Computed values

We ran optB88-vdW//rev-vdW-DF2 on the reaction 1/2 [Cu(iPr-amd)]2(g) → Cu(s) + 4/3 CH3CCH(g) + C2H2(g) + 2 HCN(g) + 23/6 H2(g) (iPr-amd: N,N'-diisopropylacetamidinate) (remark: this method missed its lab check, putting depositions too far uphill) and found that its electronic energy of reaction is 9.76 eV, its reaction free energy ΔG(T = 200 °C, p_i = 1 bar for each gas) is 3.03 eV, its reaction free energy ΔG(T = 300 °C, p_i = 1 bar for each gas) is 1.88 eV and its reaction free energy ΔG(T = 400 °C, p_i = 1 bar for each gas) is 0.73 eV.